DFT results

We ran r2SCAN on missing O atom with Cl added, near the boundary of amorphous SiO2 on amorphous InGaZnO4 (0.7 Å into the amorphous InGaZnO4 from interface 2) (remark: one site in one model; shallow levels aren't counted) and found that its stable charge across the gap of amorphous InGaZnO4 is 1 e.
When gaseous Ru(MeCp)H (name: hydrido(methylcyclopentadienyl)ruthenium) is calculated with ωB97X-D3(BJ), the shortest Ru-C distance (center to ligand) is 2.069 Å, the longest Ru-C distance (center to ligand) is 2.209 Å, the Ru-H distance (center to ligand) is 1.661 Å and the H-Ru-MeCp angle is 132 degrees.
We ran HSE06 on Ga on Al's site in alpha-Al2O3 in R-3c (charge +1, spin 1/2, about C1 symmetry, nucleus: Al with 6 O at 1.82 to 2.00 Å, 1.85 Å from the atom with the most spin) (remark: the isotropic part lacks core polarization) and found that its isotropic ²⁷Al hyperfine coupling a is -26.7 MHz and its axial ²⁷Al hyperfine coupling b (A∥ = a + 2b) is 0.82 MHz.
When AlH2F* dissociation to AlHF* + H* at the (111) surface of rhodium is calculated with rev-vdW-DF2 (remark: this method missed its lab check), the energy of the transition state relative to the gas-phase reactant is -3.54 eV.
When an In atom (neighbours O at 2.01, 2.05, 2.10, 2.14 and 2.49 Å; nearest metal Zn at 2.91 Å; 2.79 Å from the defect) at interstitial H (charge 0; as H on metal; nearest metals In at 2.3 Å, In at 2.5 Å, In at 2.6 Å, Ga at 2.7 Å and In at 2.8 Å) in reduced-density amorphous InGaZnO4 (ρ = 4.75 g cm⁻³) is calculated with r2SCAN (remark: a learned potential made the glass; the structure isn't a minimum in HSE06; this form is never the stable one in HSE06), the net s spin on the atom (in its PAW sphere) is -0.002 electrons, the net p spin on the atom (in its PAW sphere) is -0.002 electrons and the net d spin on the atom (in its PAW sphere) is -0.001 electrons.
When gaseous CHF2Cl (name: chlorodifluoromethane) is calculated with ωB97X-D3(BJ), the Hirshfeld charge on the C atom is 0.14 e, the Hirshfeld charge on the H atom is 0.07 e, the Hirshfeld charge on each F atom is -0.09 e and the Hirshfeld charge on the Cl atom is -0.04 e.
We ran PBE0-D3(BJ)//ωB97X-D3(BJ) on the gas-phase electron-impact dissociative ionization e + ClOF → ClO⁺ + F + 2e (remark: not checked against measurements) and found that its thermochemical threshold energy at 0 K is 12.30 eV.
We ran rev-vdW-DF2 + harmonic transition-state theory on outdiffusion of atomic hydrogen at the aluminum/iridium-terminated IrAl(110) surface (2.0 H atoms/nm², from its most stable site 2.15 to 4.3 Å deep to that up to 2.15 Å deep, no tunneling) (remark: not checked against measurements) and found that its log10 of the rate constant in s⁻¹ (200 °C) is 9.8, its log10 of the rate constant in s⁻¹ (300 °C) is 10.4 and its log10 of the rate constant in s⁻¹ (400 °C) is 10.8.
We ran r²SCAN ΔSCF on a vacancy of Si in HfSiO4 in I41/amd (charge -4, atom: Hf with 8 O at 2.05 to 2.32 Å, 2.8 Å from the defect) (remark: such values missed their lab check, which had only other elements; the frozen core may make Hf's shifts 10 to 20% too large) and found that its core-level Hf 4f binding-energy shift (relative to the perfect crystal) is -1.71 eV, its initial-state part of the Hf 4f shift (relative to the perfect crystal) is -1.65 eV and its final-state (screening) part of the Hf 4f shift (relative to the perfect crystal) is -0.06 eV.
We ran r²SCAN-D4//ωB97X-D3(BJ) on gaseous RhBr(CO)3 (name: bromotricarbonylrhodium) (remark: not checked against measurements) and found that its vertical ionization energy is 9.11 eV, its adiabatic ionization energy is 8.97 eV, its vertical electron affinity is 1.36 eV, its adiabatic electron affinity is 1.91 eV and its anion vertical detachment energy is 2.66 eV.
When the gas-phase dissociative ionization e⁻ + SnH2(py) → SnH(py)⁺ + H + 2 e⁻ (py: pyridine) is calculated with r²SCAN-D4//ωB97X-D3(BJ) (remark: not checked against measurements), the thermochemical threshold energy at 0 K is 8.43 eV.
We ran CCSD(T)//ωB97X-D3(BJ) on the gas-phase reaction e + RuO2H2 → Ru(O)H2 + O⁺ + 2e (remark: not checked against measurements; some of this molecule's thresholds have a large triples correction) and found that its thermochemical threshold energy at 0 K is 19.17 eV.
When an unsupported 8-cation-layer slab model of the (110) surface of cubic fluorite CeO2 (Fm-3m) (bare) is calculated with r²SCAN+rVV10 (remark: not checked against measurements), the surface energy (mean of both faces) is 1.44 J/m2, the energy relative to the bulk cubic (fluorite, Fm-3m) phase is 466.2 meV per cation and the magnitude of the difference between its faces' vacuum levels is 0.00 eV.
We ran HSE06 on Ge/Ti co-doped tetragonal Hf0.5Zr0.5O2 (P42/nmc) with 3.12% Ge and 3.12% Ti on the cation sites (stress-free, one quasi-random Hf15Zr15GeTiO64 cell) (remark: not checked against measurements; the tetragonal cell is distorted, and is tetragonal only on average; the cell is held, and may deform if free) and found that its mean optical permittivity is 4.58.
When the gas-phase ion-pair formation e⁻ + ZrCp(OH)2 → Zr(OH)2⁺ + Cp⁻ + e⁻ is calculated with PBE0-D3(BJ)//ωB97X-D3(BJ) (remark: not checked against measurements), the thermochemical threshold energy at 0 K is 8.91 eV.
We ran a mean-field microkinetic model on optB88-vdW//rev-vdW-DF2 (worse than guessing on published processes) on thermal ABC-type ALD of TaSi2 (A = TaCl5, B = Si2Cl6, C = H2) on Si-terminated TaSi2(10-12) (doses: 10 Pa for 2 s then 100 Pa for 10 s then 100 Pa for 10 s, with 5 s purges) (remark: this model missed its lab check; some by-products' volatility is assumed; etching; that may be false, as this functional puts deposition too far uphill) and found that its net Si growth per cycle (400 °C) is -4.7 atoms/nm² and its net Ta growth per cycle (400 °C) is -2.4 atoms/nm².